Calculated properties

r²SCAN+rVV10 gives bis(1-dimethylamino-2-propoxo)nickel adsorbed on non-crystalline SiO2 with 4.1 surface OH groups per square nanometer (1.45 nm² cell) (remark: one patch of a glass that a learned potential made; the slab has a lower form) a minimum O(molecule)–H(surface) distance of 1.37 Å and a q_Bader of the adsorbed molecule of 0.19 e.
transition-state theory on r²SCAN+rVV10 predicts that tetrakis(dimethylamido)hafnium adsorbed on a full inhibitor layer of octylphosphonic acid (bound by OctPO3H2 + NH2* → PC8H18O3* + NH3; 4.3 per nm²), less one molecule per cell, on amorphous Si3N4 with 4.3 NH2 and 4.3 NH per nm² (1.16 nm² cell) (remark: not checked against measurements; one patch of a glass that a learned potential made; the reference layer relaxed to a lower form; the slab has a lower form; with estimated vibrations) has a log10 of the first-order rate constant for molecular desorption in s⁻¹ at 150 °C of 12.5.
rev-vdW-DF2//r²SCAN+rVV10 gives MoCl5 adsorbed on a full inhibitor layer of aniline (bound by aniline → C6H6N* + ½ H2; 3.7 per nm²), less one molecule per cell, on clean (110) surface of copper (1.08 nm² cell) (remark: not checked against measurements) a molecular E_ads, negative for exothermic adsorption of -2.99 eV.
r²SCAN+rVV10 predicts that the reaction O-H* + RuO4 → O-RuO3(OH)* on hydroxylated monoclinic HfO2(-111), with 2.3 terminal OH and 2.3 bridging OH per nm² (1.31 nm² cell) (remark: other bonds change too; the reference surface relaxed to a lower form; the surface rearranged as it relaxed) has a newly formed H-O bond length in the product of 0.97 Å and a newly formed Ru-O bond length in the product of 1.85 Å.
transition-state theory on rev-vdW-DF2//r²SCAN+rVV10 gives HfCl4 adsorbed on a full inhibitor layer of 3-hexyne (bound by hexyne + H* → C6H11*; 3.1 per nm²) on TiN(111) with θ(O) = 1 at the next N sites and θ(H) = 1/3 on top of the O (1.62 nm² cell, gas at 10 Pa) (remark: not checked against measurements; with estimated vibrations) a lg θeq for molecular adsorption at 250 °C, with no reactions considered of -9.8.
optB88-vdW//r²SCAN+rVV10 gives the reaction Ru(tmm)(CO)3 → Ru(tmm)(CO)2* + CO* (Ru(tmm)(CO)3 = tricarbonyl(trimethylenemethane)ruthenium) at a full inhibitor layer of imidazole (bound by imidazole → C3H3N2* + ½ H2; 4.4 per nm²), less one molecule per cell, on clean (0001) surface of ruthenium (1.57 nm² cell) (remark: not checked against measurements; the inhibitors move aside, over an unknown barrier) a reaction energy with the products still adsorbed, referenced to the separated reactants of -0.37 eV.
transition-state theory on r²SCAN+rVV10 gives the reaction HfCl4 → HfCl3* + Cl* at a full inhibitor layer of hexanethiol (bound by HexSH → C6H13S* + ½ H2; 6.1 per nm²), less one molecule per cell, on clean (110) surface of tungsten (1.48 nm² cell, gas at 10 Pa) (remark: not checked against measurements; from a constrained structure, not a true saddle; the inhibitors move aside, over an unknown barrier; the reference layer relaxed to a lower form; the top may be a constrained point on the way into the layer; the top of the way in, as none of the reaction's own was located; with estimated vibrations) a log10 of the forward prefactor in s⁻¹ at 250 °C, with the adsorbed state as the initial state of 11.6.
rev-vdW-DF2//r²SCAN+rVV10 gives trimethylaluminium adsorbed on native-oxide model for ruthenium consisting of a disordered RuO2 layer on Ru(0001) with 3.8 OH per square nanometre (1.57 nm² cell) (remark: not checked against measurements; a lower, reacted state exists; includes a change of the surface's moments; includes a rearrangement of the surface; its electronic state is in doubt; one patch of a glass that a learned potential made) a molecular E_ads, negative for exothermic adsorption of -1.74 eV.
r²SCAN+rVV10 gives the reaction Si-H* + MoOCl4 → Si-MoOCl3* + HCl on hydrogen-terminated silicon (110) surface with one H atom on each topmost Si (1.25 nm² cell) (remark: not checked against measurements) a reaction energy with the products still adsorbed, referenced to the separated reactants of 0.49 eV, a reaction energy between isolated reactants and isolated products of 0.71 eV, a ΔEr for non-interacting reactants going to non-interacting products, with the surface annealed of 0.45 eV and an energy required to desorb the gaseous product of 0.23 eV.
rev-vdW-DF2//r²SCAN+rVV10 gives the reaction AlCl3 → AlCl* + Cl* + Cl* at a full inhibitor layer of aniline (bound by aniline → C6H6N* + ½ H2; 2.6 per nm²), less one molecule per cell, on clean (110) surface of molybdenum (1.54 nm² cell) (remark: not checked against measurements) an apparent activation energy relative to the separated reactants of -2.68 eV, an activation barrier relative to the adsorbed state of 0.36 eV and a reaction energy with the products still adsorbed, referenced to the separated reactants of -2.89 eV.
transition-state theory on rev-vdW-DF2//r²SCAN+rVV10 gives the reaction MoCl5 → MoCl4* + Cl* at a full inhibitor layer of (dimethylamino)trimethylsilane (bound by SiMe3(NMe2) + H* → SiC3H9* + C2H7N; 2.7 per nm²) on model native oxide of Mo: a-MoO3, 4.1 OH nm⁻² (1.46 nm² cell, gas at 10 Pa) (remark: not checked against measurements; from a constrained structure, not a true saddle; may be too low, as electrons probably enter the slab's coarsely sampled conduction band; one patch of a glass that a learned potential made; with estimated vibrations) a log10(k/s⁻¹) from the adsorbed state at 400 °C of 5.6.
transition-state theory on r²SCAN+rVV10 predicts that the reaction O-H* + Hf(NMe2)4 → O-Hf(NMe2)3* + HNMe2 (Hf(NMe2)4 = tetrakis(dimethylamido)hafnium) at a full inhibitor layer of bis(dimethylamino)dimethylsilane (bound by SiMe2(NMe2)2 + H* → SiC4H12N* + C2H7N; 2.8 per nm²), less one molecule per cell, on wz-CoO(0001) with 5.7 bridging OH nm⁻², as a model of the native oxide on cobalt (1.40 nm² cell, gas at 10 Pa) (remark: not checked against measurements; from a constrained structure, not a true saddle; with estimated vibrations) has a lg(r_net / s⁻¹) per site, competing pathways excluded, T = 150 °C of -1.3, a lg(r_net / s⁻¹) per site, competing pathways excluded, T = 250 °C of -2.1 and a lg(r_net / s⁻¹) per site, competing pathways excluded, T = 350 °C of -2.6.
optB88-vdW//r²SCAN+rVV10 gives MoCl5 adsorbed on a full inhibitor layer of aniline (bound by aniline + OH* → C6H6N* + H2O; 3.3 per nm²), less one molecule per cell, on hydroxylated hexagonal La2O3(0001), with 10.0 OH per nm² (1.20 nm² cell) (remark: not checked against measurements; the adsorbed precursor is ionized, so this holds only at about one per cell; the slab has a lower form; the surface has many forms, and lower ones may exist) a molecular E_ads, negative for exothermic adsorption of -1.43 eV.
r²SCAN+rVV10 predicts that the reaction MoO2Br* + H2 → MoHO2* + HBr on amorphous Ta2O5 surface of 4.7 OH/nm² carrying the O-MoO2Br* product of the MoO2Br2 step O-H* + MoO2Br2 → O-MoO2Br* + HBr (1.27 nm² cell) (remark: one patch of a glass that a learned potential made; the precursor's own reaction is doubtful; the slab has a lower form) has a partial charge of the reacting Mo atom at the transition state from Bader analysis of 2.55 e and a partial charge of the reacting Br atom at the transition state from Bader analysis of -0.43 e.
transition-state theory on optB88-vdW//r²SCAN+rVV10 predicts that MoO2Cl2 adsorbed on a full inhibitor layer of (dimethylamino)trimethylsilane (bound by SiMe3(NMe2) + H* → SiC3H9* + C2H7N; 3.3 per nm²), less one molecule per cell, on Si0.5Ge0.5(100), with OH on each dimer's Si and H on its Ge, on alternate sides of the row (1.22 nm² cell, gas at 10 Pa) (remark: not checked against measurements; one random arrangement of the alloy; with estimated vibrations) has a lg θeq for molecular adsorption at 400 °C, with no reactions considered of -7.3.